Sr2Pt3GaGe4 in P-4m2; DFT-r2SCAN; unsigned quadrupole coupling constant (QCC) of Ga: 24.9 MHz; highest nuclear quadrupole resonance frequency of gallium: 12.5 MHz
AuSc3N2 in P63/mmc; DFT-r2SCAN; nitrogen electric field gradient (V_zz): 0.13 ×10²¹ V/m²; η_Q(N): 0.00; unsigned quadrupole coupling constant (QCC) of N: 0.066 MHz; highest nuclear quadrupole resonance frequency of nitrogen: 0.050 MHz
CaSnS3 in P2_1/c, Mössbauer hyperfine parameters of 119Sn; r²SCAN+rVV10; isomer shift (IS) at the Sn site relative to CaSnO3 or SnO2: 1.33 mm/s; quadrupolar splitting for Sn: 0.80 mm/s; tin electric field gradient (V_zz): -8.55 ×10²¹ V/m²; η_Q(Sn): 0.88
niobium oxynitride in C2/m; DFT-r2SCAN; mean Nb Bader volume: 9.9 Å³; mean O Bader volume: 15.2 Å³; mean N Bader volume: 14.9 Å³